First-principles data

LaGaIn2O6 (R-3) | r2SCAN+rVV10 (remark: doubtful) | harmonic average of the effective mass of holes over crystal directions: 1.799 m0